NiAgSe3(010) (C2/m) (17.3 Å thick) was studied in DFT-PBEsol, where its near-Fermi-level density of states (DOS, window half-width ≈ 0.2 eV) equals 0.594 states/eV per atom.
Within r²SCAN0, substitutional I on the S site in AlPSSe3 (P1) (site fraction 1/8) is found to have a calculated width of the largest electronic gap close to E_F of 2.069 eV, a calculated energy separation between the highest filled and lowest empty states of 2.069 eV, a total spin magnetic moment of the cell of 1 μB and a maximum local spin moment of 0.271 μB.
Substitutional Hf on the Ti site in TiV5 (C2/m) (site fraction 1/4) was studied in DFT-r2SCAN, where its substitution energy E_sub equals 0.44 eV.
Within SOGGA11, a neutral Sb-on-Cu antisite in Ni8CuSn2Sb (Cm) (48-atom cell) is found to have a near-Fermi-level density of states (DOS, window half-width ≈ 0.4 eV) of 0.764 states/eV per atom.
Sc2Sb(101) (P4/nmm) (11.0 Å thick) was studied in DFT-r2SCAN, where its surface energy γ equals 1.54 J/m2.
Within MEAM (force field), MnFeNi6 (P4/mmm) is found to have a polycrystalline shear modulus in the Voigt-Reuss-Hill approximation of 82.13 GPa, a VRH-averaged elastic modulus E of 213.9 GPa, an elastic stiffness constant C11 of 259.6 GPa, an elastic stiffness constant C12 of 140.5 GPa, an elastic stiffness constant C13 of 140.6 GPa and an elastic stiffness constant C33 of 261.2 GPa.
HfNb5C4(100) (C2/m) (6.6 Å thick) was studied in DFT-HSE06, where its calculated E_gap equals 0.00 eV.
A neutral Zn vacancy in Ir2Zn2Ga (P4/mbm) (relative to the pure elements, supercell of 30 atoms) was studied in DFT-r2SCAN, where its ΔE_f equals 1.56 eV.
ordered Ta1.5Nb1.5S4 (Pm) was studied in DFT-r2SCAN, where its near-Fermi-level density of states (DOS, window half-width ≈ 0.4 eV) equals 0.404 states/eV per atom and its energy relative to the composition-weighted average of Nb3S4 and Ta3S4 in their P63/m forms equals -4.527 meV/atom.
Within HISS+SOC, ZrAuGa(110) (F-43m) (8.8 Å thick) is found to have a valence band maximum below the vacuum level of 4.04 eV.
Ti substituting for Sc (10-fold site) in Sc3FeSi3 (C2/m) (1 in 18) was studied in DFT-PBEsol, where its near-Fermi-level density of states (DOS, window half-width ≈ 0.4 eV) equals 0.654 states/eV per atom.
ordered Rb0.4Na0.6Br (C2/m) was studied in DFT-HSE06, where its calculated E_gap equals 5.10 eV.
Substitutional As on the Sb site in InAl4PSb4 (I-4) (site fraction 1/12) was studied in DD-RSH-CAM, where its calculated width of the largest electronic gap close to E_F equals 1.783 eV and its calculated energy separation between the highest filled and lowest empty states equals 1.783 eV.
Substitutional Ti on the Hf site in HfTaN2 (P-3m1) (site fraction 1/9) was studied in DFT-PBEsol, where its substitution energy E_sub equals -0.35 eV.
Within DFT-HSE06, substitutional Hf on the Zr site in ordered Zr0.25Ti0.75Au (P4mm) (site fraction 1/4) is found to have a substitution energy E_sub of -0.02 eV.
SrSbVO5 (P-1) was studied in DFT-PBEsol, where its harmonic average of the effective mass of holes over crystal directions equals 1.615 m_0.